Computed values

Compound  Space group  Theory  E_hull [meV per atom]  Cohesion energy [eV/atom]  ρ [g cm⁻³]  measured
CuIn5S8  C2  DFT (r2SCAN)  37  3.52  4.26  Cu0.5In2.5S4 (alloy, spinel, Fd-3m): density = 4.85 g/cm³ (X-ray density)